rev-vdW-DF2 predicts that the band of the bend of OH bonded to two Hf (the higher in wavenumber of 2 such; one mode per cell) at the reacting site before the step O-H* + AlMe3 → O-AlMe2* + CH4 on hydroxylated monoclinic HfO2(-111) slab carrying 2.3 bridging and 2.3 terminal OH groups per square nanometer (A_cell = 1.3 nm²) (remark: not checked against measurements) has an IR band intensity per simulation cell (electric field along the surface normal) of 0.2 km/mol.
r²SCAN+rVV10 gives Cu5 supported on trimethylsilylated α-cristobalite SiO2(101) with OSiMe3 and OH surface densities of 2.4 and 2.4 nm⁻², respectively (most stable horizontal arrangement) (remark: may include a change of the surface itself; an atom lies within the surface; the flat form isn't level) a shortest interatomic distance to O in the surface of 2.03 Å, a qB(cluster) of 0.18 e, a Hirshfeld-partitioned net spin moment on the supported cluster of 0.7 μ_B and an adhesion energy relative to the free cluster frozen in its supported geometry (positive = bound) of 1.68 eV.
B3LYP-D4/C-PCM predicts that the first activated complex in the rupture of the Si–N linkage of SiH(OH)2-NHSiH3 (cluster representing silicon nitride) by H2O with the participation of NH3 in the aqueous phase (3 further explicit waters, etchant at 1 mol/L, associative path; at this point: Si-O forms and H transfer) has a Si–N distance to the leaving group of 1.758 Å, a magnitude of the imaginary vibrational frequency of 806 cm^-1, an internuclear distance of the nascent Si–O bond of 1.907 Å and an angle between the forming bond and the leaving-group bond of 87 degrees.
r²SCAN (VASP) gives Au interstitial at the (111) ISF in Si (space group No. 227) (q = +1, with respect to the lowest-energy site in the bulk) (remark: not checked against measurements) an E_seg (0.0 Å from the fault midplane, coordinated by 6 Si) of -0.310 eV, a site energy at 1.6 Å from the fault center with 6 Si neighbors (lower of 2 distinct values) of -0.038 eV, a site energy ΔE for 6-fold Si coordination, 1.6 Å from the central plane of the planar defect (upper of 2 distinct values) of 0.042 eV, an E_seg (3.0 Å from the fault midplane, coordinated by 6 Si) of -0.138 eV, an E_seg (4.4 Å from the fault midplane, coordinated by 10 Si) of 0.152 eV and an E_seg (4.7 Å from the fault midplane, coordinated by 6 Si) of -0.020 eV.
HISS predicts that the Mo–vacancy complex (Mo_In–V_In) in c-In2O3 (on In bonded to 6 O at 2.19 Å on average and In bonded to 6 O at 2.19 Å on average, magnetization 0 μB per cell at charge +2 and 1 μB per cell at charge +1, not the lowest-energy form at charge +1) (remark: one charge is never the lowest (negative U); such values missed their lab check) has a reorganisation energy λ for q = +2, starting at the q = +1 equilibrium geometry of 1.16 eV, a Huang–Rhys factor S for relaxation in charge state +2 from the geometry of charge state +1 of 31, a ħω_eff, charge state q = +2, along the +2/+1 configuration coordinate of 33 meV, a reorganisation energy λ for q = +1, starting at the q = +2 equilibrium geometry of 1.31 eV, a Huang–Rhys factor S for relaxation in charge state +1 from the geometry of charge state +2 of 37 and a ħω_eff, charge state q = +1, along the +2/+1 configuration coordinate of 33 meV.
RPBE gives Ru substituting for Si at the Σ11 (113)[1-10] symmetric tilt grain boundary in fluorite NiSi2 (one solute atom per 0.72 nm²) (remark: not checked against measurements; the cut leaves faces that lie above the crystal's plain ones) a Δ(2γ_int) per solute atom in the Rice-Wang model, solute at its most stable site on either fracture surface (negative = embrittling) of 0.68 eV.
r²SCAN+rVV10 predicts that the band of the N-H stretch of weakly hydrogen-bonded NH bonded to Hf and two Si (one mode per cell) at the reacting site after the step N-H* + Hf(NMe2)4 → N-Hf(NMe2)3* + HNMe2 on amorphous Si3N4 with 4.3 NH2/nm² and 4.3 NH/nm² (A_cell = 1.2 nm²) (remark: such values missed their lab check in r2SCAN+rVV10; one small patch, and a learned potential made the glass; the product may have lower forms; rough for a hydrogen-bonded group) has an anharmonic frequency (Morse estimate) of 3122 cm^-1.
RPBE predicts that an ordered alloy with Pt substituting for 1 of 16 Ru atoms in Ru (space group No. 194) (neutral Ru15Pt supercell, space group P-6m2, uniaxial tension along [0001], all other stress components relaxed) (remark: not checked against measurements; earlier instabilities weren't tested; the pure host has one before its peak) has an ideal tensile strength (ITS, first local maximum in true stress) of 34.4 GPa, a critical engineering strain εc at peak tensile stress of 11.1 % and a Δσ_ideal/σ_ideal(pure host) of -13.7 %.
a mean-field microkinetic model on optB88-vdW//rev-vdW-DF2 (worse than guessing on published processes) gives RuAl deposition on aluminum-terminated RuAl(100) by thermal ALD with alternating exposures to Ru(C5H7O2)3 (first) and AlH(CH3)2 (doses: 10 Pa for 2 s then 100 Pa for 10 s, with 5 s purges, acac: acetylacetonate) (remark: this model missed its lab check; the model has no sink for the precursor's carbon, so any that stays limits growth; saturation is unsure, as dense layers rebuild the surface; growth, off the film's composition, with solid Al2O3 favoured; the co-reactant alone keeps depositing its own metal) a net number of Ru atoms deposited per unit area per cycle at 300 °C of 0.59 atoms/nm².
harmonic transition-state theory on RPBE//rev-vdW-DF2 gives Ir(CH2CHCH2)(CO)3* → Ir(CH2CHCH2)(CO)2* + CO* on CH2CHCH2/Ir(111) (CH2CHCH2 precoverage = 3.1 nm⁻²) (lateral cell area: 1.61 nm²) (remark: a bond is so stretched that an adsorbate may be little more than its pieces; a ligand is bound by another atom than usual; may be too fast, as any rise to the separated fragments isn't counted; the reactant is unbound in this method, so this means little) a log10 k_fwd (s⁻¹) at 200 °C of 9.8, a log10 k_fwd (s⁻¹) at 300 °C of 10.4 and a log10 k_fwd (s⁻¹) at 400 °C of 10.7.
DFT-r2SCAN gives a primary N recoil in GaN (space group No. 186) (wurtzite, PKA bonded to 4 Ga, 192-atom supercell at 0 K, recoil direction [-0.79 -0.21 1 -0.34], 40° from the direction to a bonded neighbor, impact parameter 1.2 Å with the Ga atom 1.5 Å ahead, single trajectory at a PKA energy of 42.8 eV) (remark: not checked against measurements) an excess energy of the relaxed damaged cell over the undamaged cell of 8.05 eV.
DFT-HSE06 gives a V_N–O pair near the SiO2/GaN heterointerface on the polar faces (5.9 Å deep in GaN, interface 2, N-face (000-1) GaN/SiO2) (remark: one site in one model; shallow levels aren't counted) a stable charge state for EF from EV to EC in GaN of 1 e.